Formula  Symmetry  System  Functional  Result
disilicon carbide (Si$_2$C)  I$\bar{4}$m2  (100) surface plane, film 6.5 angstroms in thickness  HSE06  density of states within about 0.2 eV of the Fermi level 0.108 states/eV per atom
C40 tantalum digermanide  -  (0001) surface plane, film 11.2 angstroms in thickness  r²SCAN  density of states within about 0.2 eV of the Fermi level 0.605 states/eV per atom
Sr$_2$Ag$_2$In  C2/c  (010) surface plane, film 9.1 angstroms in thickness  LDA  density of states within about 0.2 eV of the Fermi level 0.588 states/eV per atom
SrZn$_2$  -  slab cut parallel to the (10$\bar{1}$1) plane, ca. 14 Å thick, outermost strontium exchanged for barium  PBEsol  density of states within about 0.2 eV of the Fermi level 0.953 states/eV per atom
BaAgCuSb$_2$  P4/nmm  (100) surface plane, film 4.7 angstroms in thickness  HISS  density of states within about 0.2 eV of the Fermi level 0.315 states/eV per atom
PtPdSi  Amm2  -  r²SCAN  density of states within about 0.2 eV of the Fermi level 0.204 states/eV per atom
AlB2-type hafnium diboride  P6/mmm  (11$\bar{2}$0) surface plane, film 10.9 angstroms in thickness  r2SCAN+rVV10  density of states within about 0.2 eV of the Fermi level 0.392 states/eV per atom
LaPdGaAl2  -  (100) film, about 9 Å thick ({100} on the underlying tetragonal axes), with Si for the outermost Al  BEEF-vdW  density of states within about 0.2 eV of the Fermi level 0.541 states/eV per atom
MoCo$_5$  P$\bar{6}$2m  (10$\bar{1}$0) surface plane, film 3.8 angstroms in thickness  HSE06  density of states within about 0.2 eV of the Fermi level 0.129 states/eV per atom; spin polarisation near the Fermi level -5.47 %; largest spin moment on one atom 2.376 μB
tantalum arsenide (TaAs)  P6$_3$/mmc  (10$\bar{1}$0) surface plane, film 14.4 angstroms in thickness  HSE06  density of states within about 0.2 eV of the Fermi level 0.485 states/eV per atom
TiCu$_3$  P6$_3$/mmc  -  HISS  density of states within about 0.2 eV of the Fermi level 0.604 states/eV per atom
HfPtNiZn  I-4m2  (100) surface, 7.9 Å film  HSEsol  density of states within about 0.2 eV of the Fermi level 0.521 states/eV per atom